According to TPSS, a two-dimensional crystal of rhombohedral Cr2 Se2 Te1 in R3m, no. 160 (3-layer stack) has a maximum local spin moment of 3.088 μB. According to SCAN, neutral antisite Li on the Nb sublattice (Li(Nb)) in rhombohedral LiNbO3 in R3c, no. 161 (40-atom supercell) has a net spin magnetization integrated over the cell of 4 μB and a maximum local spin moment of 0.819 μB. At the PBE+D4 level, a (100) slab of orthorhombic H1 In1 O2 in Pmn21, no. 31 (thickness t = 13.3 Å) (remark: doubtful: it includes the strain energy of another functional's geometry) shows a specific surface energy of 1.36 J m-2. According to PBEsol, hexagonal close-packed Zn has a density of states N(E) averaged over approximately E_F ± 0.4 eV of 0.213 states/eV per atom. According to r2SCAN, tetragonal Al7 Si1 in P4/mmm, no. 123 (remark: doubtful) has a density of states N(E) averaged over approximately E_F ± 0.4 eV of 0.353 states/eV per atom. At the PBEsol level, a (11-20) slab of rhombohedral Ag1 Al1 in R-3m, no. 166 (thickness t = 8.8 Å) shows a density of states N(E) averaged over approximately E_F ± 0.2 eV of 0.422 states/eV per atom. At the PBE level, a (110) slab of tetragonal Cr1 Fe1 Nb2 in P4/mmm, no. 123 (thickness t = 8.6 Å) shows a magnetic moment per atom of 0.35 μB/atom. At the RPBE level, a (110) slab of tetragonal Hf1 N3 Nb1 Ti1 in I4mm, no. 107 (thickness t = 8.7 Å) (remark: doubtful: it includes the strain energy of another functional's geometry) shows a specific surface energy of 1.01 J m-2.